First-principles data

## In on As's site near the interface of HfO2 on In-terminated InAs(001), 8.2 Å into the InAs from interface 1, the upper cation-terminated (001) face of InAs against HfO2, at a site bonded to 4 In
TASK results
remark: one site in one model; the same calculation in HSE06 missed its lab check
transition level above valence band of InAs (+1/0): 0.17 eV
transition level above valence band of InAs (0/-1): 0.54 eV

## interstitial H near the Al₂O₃/In-terminated InAs(001) interface, 2.1 Å into the InAs from interface 2, the lower cation-terminated (001) face of InAs against Al2O3, bonded to 1 As at charge +1, bonded to 1 In at charge -1
HISS results
remark: one site in one model; one charge is only metastable; includes a wider rearrangement of the stack; not converged with the cell's size; a charge may be bound only by the small cell; the same calculation in HSE06 missed its lab check
transition level above valence band of InAs (+1/0): 1.23 eV